Simulation summary

RbNiPuS3 (Cmcm) was studied in r²SCAN, where its EFG V$_{zz}$ (Rb) equals 2.46 ×10²¹ V/m², its electric field gradient asymmetry η at the rubidium nucleus equals 0.76, its absolute value of the nuclear quadrupole coupling constant of rubidium equals 7.93 MHz, its highest NQR transition frequency for Rb equals 4.33 MHz, its EFG V$_{zz}$ (Ni) equals -11.0 ×10²¹ V/m² and its electric field gradient asymmetry η at the nickel nucleus equals 0.35. Within r²SCAN, Li$_2$LaNpO$_6$ (R-3) is found to have an EFG V$_{zz}$ (Li) of 0.133 ×10²¹ V/m², an electric field gradient asymmetry η at the lithium nucleus of 0.00, an absolute value of the nuclear quadrupole coupling constant of lithium of 0.128 MHz, a highest NQR transition frequency for Li of 0.064 MHz, an EFG V$_{zz}$ (La) of -18.3 ×10²¹ V/m² and an electric field gradient asymmetry η at the lanthanum nucleus of 0.00. Within r²SCAN, ScCu$_4$Au (F-43m) is found to have an EFG V$_{zz}$ (Sc) of 0.00 ×10²¹ V/m², an EFG V$_{zz}$ (Cu) of -3.67 ×10²¹ V/m², an electric field gradient asymmetry η at the copper nucleus of 0.00, an absolute value of the nuclear quadrupole coupling constant of copper of 19.5 MHz, a highest NQR transition frequency for Cu of 9.76 MHz and an EFG V$_{zz}$ (Au) of 0.00 ×10²¹ V/m². Zr$_4$BN$_2$ (Cmcm) was studied in r²SCAN, where its EFG V$_{zz}$ (B) equals -0.68 ×10²¹ V/m², its electric field gradient asymmetry η at the boron nucleus equals 0.90, its absolute value of the nuclear quadrupole coupling constant of boron equals 0.669 MHz, its highest NQR transition frequency for B equals 0.377 MHz, its EFG V$_{zz}$ (N) equals -0.79 ×10²¹ V/m² and its electric field gradient asymmetry η at the nitrogen nucleus equals 0.28. CaLa$_2$O$_4$ (Pnma) was studied in r²SCAN, where its EFG V$_{zz}$ (Ca) equals 2.55 ×10²¹ V/m², its electric field gradient asymmetry η at the calcium nucleus equals 0.10, its absolute value of the nuclear quadrupole coupling constant of calcium equals 2.52 MHz and its highest NQR transition frequency for Ca equals 0.539 MHz. Within r²SCAN, SrIn$_7$Sn$_4$ (P-1) is found to have an EFG V$_{zz}$ (Sr) of 2.57 ×10²¹ V/m², an electric field gradient asymmetry η at the strontium nucleus of 0.97, an absolute value of the nuclear quadrupole coupling constant of strontium of 18.9 MHz and a highest NQR transition frequency for Sr of 2.90 MHz. Within r²SCAN, CsNa$_2$VO$_4$ (I-42m) is found to have an EFG V$_{zz}$ (Cs) of -2.96 ×10²¹ V/m², an electric field gradient asymmetry η at the cesium nucleus of 0.00, an absolute value of the nuclear quadrupole coupling constant of cesium of 0.245 MHz, a highest NQR transition frequency for Cs of 0.053 MHz, an EFG V$_{zz}$ (Na) of 1.60 ×10²¹ V/m² and an electric field gradient asymmetry η at the sodium nucleus of 0.00. C$_{12}$H$_{18}$N$_2$O$_3$S (P-1) was studied in r²SCAN+rVV10, where its EFG V$_{zz}$ (S) equals 2.62 ×10²¹ V/m², its electric field gradient asymmetry η at the sulfur nucleus equals 0.38, its absolute value of the nuclear quadrupole coupling constant of sulfur equals 4.40 MHz and its highest NQR transition frequency for S equals 2.25 MHz. CuZnTi(PO$_4$)$_3$ (R3c) was studied in r²SCAN, where its EFG V$_{zz}$ (Cu) equals 1.53 ×10²¹ V/m², its electric field gradient asymmetry η at the copper nucleus equals 0.00, its absolute value of the nuclear quadrupole coupling constant of copper equals 8.16 MHz, its highest NQR transition frequency for Cu equals 4.08 MHz, its EFG V$_{zz}$ (Zn) equals -2.54 ×10²¹ V/m² and its electric field gradient asymmetry η at the zinc nucleus equals 0.00. Within r²SCAN, LaRu3Si7 (R-3c) is found to have an EFG V$_{zz}$ (La) of 8.30 ×10²¹ V/m², an electric field gradient asymmetry η at the lanthanum nucleus of 0.00, an absolute value of the nuclear quadrupole coupling constant of lanthanum of 41.3 MHz, a highest NQR transition frequency for La of 8.85 MHz, an EFG V$_{zz}$ (Ru) of -2.93 ×10²¹ V/m² and an electric field gradient asymmetry η at the ruthenium nucleus of 0.99. Within r²SCAN+rVV10, Nd$_2$MoTe$_3$O$_{12}$ (Pnma) is found to have an EFG V$_{zz}$ (Mo) of -6.67 ×10²¹ V/m², an electric field gradient asymmetry η at the molybdenum nucleus of 0.82, an absolute value of the nuclear quadrupole coupling constant of molybdenum of 3.55 MHz and a highest NQR transition frequency for Mo of 0.968 MHz. NaPdUSe$_3$ (Cmcm) was studied in r²SCAN, where its EFG V$_{zz}$ (Na) equals 0.23 ×10²¹ V/m², its electric field gradient asymmetry η at the sodium nucleus equals 0.11, its absolute value of the nuclear quadrupole coupling constant of sodium equals 0.583 MHz and its highest NQR transition frequency for Na equals 0.292 MHz.